Compound & Space group & System & Theory & Remark & Result \\
\hline
ZnIn$_{13}$P$_{10}$As$_4$ & C2 & - & r²SCAN & - & theoretical maximum gap around the Fermi energy 0.712 eV; theoretical E$_{LUMO}$ − E$_{HOMO}$ 0.000 eV \\
chalcopyrite MgGeAs$_2$ & - & vanadium-on-Ge substitution, 1 out of 8 & DD-r²SCANH & - & theoretical maximum gap around the Fermi energy 0.827 eV; theoretical E$_{LUMO}$ − E$_{HOMO}$ 0.827 eV; net spin magnetisation per cell 1 μ_B; highest spin magnetic moment among all atomic sites 1.214 μ_B \\
Ca$_2$SnO$_4$(100) surface & Pbam & 5.7 Å thick film & r²SCAN & - & electron affinity 3.45 eV \\
Y$_4$Au$_3$Zn & Pmm2 & neutral point defect $\mathrm{Zn_{i}}$, supercell size: 32 atoms, reference: pure elements & MACE-MPA-0 (machine-learned potential) & - & formation energy E$_f$ 0.53 eV \\
triclinic ordered In$_{0.2}$Ga$_{0.2}$Al$_{0.6}$P & P1, no. 1 & neutral Al vacancy (site 2 of 3), periodic cell with 40 atoms & GGA-PBEsol & doubtful: the moment doesn't fit the electron count, so bands are partly filled on this k-mesh & theoretical maximum gap around the Fermi energy 1.167 eV; theoretical E$_{LUMO}$ − E$_{HOMO}$ 0.000 eV \\
PdAuSnSb(11-20) surface & P3m1 & 6.3 Å thick film & DFT-LDA & - & DOS within ~0.2 eV of E$_F$ 0.667 states/eV per atom \\
Ta$_5$Mo(100) surface & C2/m & 19.6 Å thick film & HSE12 & - & workfunction 3.74 eV \\
TlNi3O6 & C2/m & (100) surface, 9.4 Å film & HSE & - & net magnetization 0.20 μB per atom \\
In8N5P3 & Pm & neutral In vacancy (site 2 of 8), 32-atom cell, from the pure elements & PET-OMat-S (machine-learned potential) & doubtful: a label or description may not fit the structure that was computed & formation energy E$_f$ 2.65 eV \\
SrAgCrSe$_3$ & P2$_1$/m & - & GGA-PBEsol & - & bulk elastic modulus 57 GPa \\
Ba$_8$GaFe$_3$Se$_4$ & Cm & - & HSE & - & highest spin magnetic moment among all atomic sites 3.101 μ_B \\
FeBi$_2$SnO$_6$(010) surface & P2$_1$/c & 9.0 Å thick film & HSE & - & electron affinity 3.00 eV \\
Nb3MoCN2 (100) & No. 71 & 10.9 Å slab & WC & - & DOS within ~0.2 eV of E$_F$ 0.423 states/eV per atom \\
GaB$_4$As$_2$P$_2$Sb & P1 & - & optPBE-vdW & doubtful: it includes the strain energy of another functional's geometry & heat of formation -0.04 eV atom⁻¹ \\
Ge5Si7C4 & P1 & neutral Si vacancy (site 1 of 7), 32-atom cell & r²SCAN & - & DOS within ~0.4 eV of E$_F$ 0.139 states/eV per atom \\
Eu$_2$CoRu$_3$Si$_4$ & C222 & - & GGA-PBEsol & - & net magnetization 1.35 μB per atom \\
Zn$_2$SnSiN$_4$(010) surface & Pmn2$_1$ & 11.2 Å thick film & r²SCAN+D3(BJ)-ATM & - & theoretical E$_{gap}$ 1.57 eV \\
La$_5$Ta$_2$O$_{12}$ & C2/m & - & GGA-PBEsol & - & average volume per atom 15.3 Å3/atom \\
KGeH$_3$ & P2$_1$/m & - & GGA-PBEsol & - & harmonic mean of the directional hole effective masses 1.433 m_e; polycrystalline shear modulus in the Voigt-Reuss-Hill approximation 8.33 GPa; Hill-averaged Young's modulus 20.71 GPa; Poisson's ratio from the Hill-averaged bulk and shear moduli 0.243; polycrystalline P-wave velocity 3.205 km s⁻¹; shear sound speed (polycrystalline) 1.868 km s⁻¹ \\
HfS$_2$ & R-3m & two-dimensional structure, 2 ML & optB88-vdW & - & cleavage energy 0.44 J/m² \\
CaMgY$_2$ & P4mm & point defect $\mathrm{Zr_{Ca}}$, 1 out of 8 & GGA-PBEsol & - & substitutional energy 0.76 eV \\
Cd2Hg3ZnS6 & P3m1 & neutral S vacancy (site 5 of 6), 48-atom cell, from the pure elements & PET-OMAD-S (machine-learned potential) & - & formation energy E$_f$ 1.99 eV \\
Ti$_2$Sn$_3$SSe$_9$ & Cm & - & DFT-LDA & doubtful: it includes the strain energy of another functional's geometry & heat of formation -0.58 eV atom⁻¹ \\
CuInS$_2$ & Pna2$_1$ & - & GGA-PBEsol & - & min. optical phonon freq. at Γ (imag. as negative) 49.38 1/cm \\
wollastonite-type CaGeO$_3$ & - & point defect $\mathrm{Si_{Ge}}$ (site 2 of 3), 1 out of 6 & r²SCAN & doubtful: the cell isn't fully relaxed & substitutional energy -3.75 eV \\
SrAu$_2$Ga$_2$Sn & P-3m1 & - & PET-OMat-S (machine-learned potential) & - & bulk elastic modulus 51 GPa \\
TaSn$_2$Pt$_2$Se$_{10}$ & P-3m1 & neutral point defect $\mathrm{Ta_{Pt}}$, 45 atoms per supercell & HSE06+D3(BJ) & - & DOS within ~0.4 eV of E$_F$ 0.201 states/eV per atom \\
Y6Rh5Cu & Cmmm & (010) surface, 14.3 Å film & GGA-PBEsol & - & DOS within ~0.2 eV of E$_F$ 0.590 states/eV per atom \\
ordered Ge$_{0.25}$Si$_{0.75}$ & P31m & neutral point defect $\mathrm{V_{Ge}}$ (site 2 of 2), in the silicon-rich limit, using a cell of 72 atoms & r²SCAN & doubtful & formation energy E$_f$ 3.73 eV \\
In$_2$HfO$_5$(001) surface & Cmcm & 5.4 Å thick film & GGA-PBEsol & - & theoretical E$_g$^dir 1.339 eV \\
TiRhCoZn(110) surface & F-43m & 10.4 Å thick film & r²SCAN+rVV10 & - & DOS within ~0.2 eV of E$_F$ 0.593 states/eV per atom \\
CaRuO3 & P6322 & - & N12 & - & DOS within ~0.4 eV of E$_F$ 0.593 states/eV per atom; polycrystalline shear modulus in the Voigt-Reuss-Hill approximation 55.88 GPa; Hill-averaged Young's modulus 144.6 GPa; stiffness matrix element C11 155.7 GPa; stiffness matrix element C12 81.87 GPa; stiffness matrix element C13 63.16 GPa \\